Calculated properties

When the Fe-Ni compound Fe2Ni5 (space group R-3m, No. 166) is calculated with EAM (force field), the elastic modulus C44 is 76.42 GPa, the ν_VRH is 0.319, the polycrystalline longitudinal sound velocity is 5.712 km/s, the transverse elastic wave velocity in the polycrystal is 2.947 km/s and the Debye temperature ΘD from the average sound velocity is 443.1 K.
When indium gallium aluminum phosphide (InGaAlP3) (space group P3m1, No. 156) is calculated with MACE-MPA-0 (machine-learned potential), the elastic modulus C44 is 32.21 GPa, the ν_VRH is 0.296, the empirical-model Hv is 5.755 GPa, the polycrystalline longitudinal sound velocity is 5.952 km/s, the transverse elastic wave velocity in the polycrystal is 3.205 km/s and the Debye temperature ΘD from the average sound velocity is 376.2 K.
We ran PET-MAD-S 1.6 (machine-learned potential) on PbMgPAs (space group R3m, No. 160) and found that its elastic modulus C44 is 18.34 GPa, its ν_VRH is 0.320, its polycrystalline longitudinal sound velocity is 3.819 km/s, its transverse elastic wave velocity in the polycrystal is 1.965 km/s and its Debye temperature ΘD from the average sound velocity is 215.9 K.
When Ca2TiCrO6 (space group P4/mmm) is calculated with PET-OMat-S (machine-learned potential), the elastic modulus C44 is 92.45 GPa.